Computed values

Q: What does r²SCAN give for In at the Σ13 (510)[001] symmetric tilt grain boundary in fcc Cu (one solute atom per 0.98 nm²) (remark: only its sign was checked against measurements)?
A: The Rice-Wang change in cleavage work per impurity atom (negative when embrittling), impurity at its minimum-energy site on either cleaved surface is -0.14 eV and the ΔW$_{sep}$ per unit area with the solute on its preferred fracture surface, at the most stable site is -0.02 J m⁻².

Q: What does r²SCAN give for Y at the bcc Mo Σ9 (221)[1$\bar{1}$0] symmetric tilt GB (solute coverage of one atom per 0.89 nm²) (remark: only its sign was checked against measurements)?
A: The Rice-Wang change in cleavage work per impurity atom (negative when embrittling), impurity left in place on cleavage is -0.37 eV and the ΔW$_{sep}$ (solute at its as-cleaved surface site) is -0.07 J m⁻².